Crystal & Symmetry & System & Functional & Conduction-band effective mass [m₀] \\
\hline
In3Al3P4As2 & P3m1 & +3% biaxial strain in the (0001) plane, other dimensions held & r²SCAN & 0.10 \\
CdO$_{2}$Sn & Pmm2, #25 & under 8 GPa pressure & r2SCAN+D3(BJ) & 0.28 \\
O$_{6}$P$_{4}$S & P2$_{1}$/c, #14 & - & r2SCAN+D3(BJ) & 1.46 \\
C$_{2}$H$_{6}$Zn & P2$_{1}$/c, #14 & - & AM05 & 1.13 \\